| Formula | Symmetry | Case | Theory | Result |
|---|---|---|---|---|
| orthorhombic PrYbSe₃ (021) | Cmcm, orthorhombic | terminated by half a layer of Yb over Se | r2SCAN+rVV10 | change in distance of the outermost Yb atoms from the slab midplane on relaxation -1.26 Å |
| cubic perovskite CsHgF₃ (110) | Pm3̄m, cubic | terminated by half a layer of F over CsHgF | r2SCAN | change in distance of the outermost F atoms from the slab midplane on relaxation -0.38 Å |